DFT results

| compound | system | theory | 298 K reaction entropy at 1 bar [J/(mol K)] | ΣZPE(products) − ΣZPE(reactants) [kJ/mol] |
|---|---|---|---|---|
| the gas-phase protolysis Al(OH)Cl2 + H2O → Al(OH)2Cl + HCl | - | ωB97X-D3(BJ) | -6.8 | -5.9 |
| gas-phase abstraction Cu(P(CH3)3)(acac) + H → Cu(P(CH2)(CH3)2)(acac) + H2 | acac: acetylacetonate | ωB97X-D3(BJ) | 12.9 | -7.2 |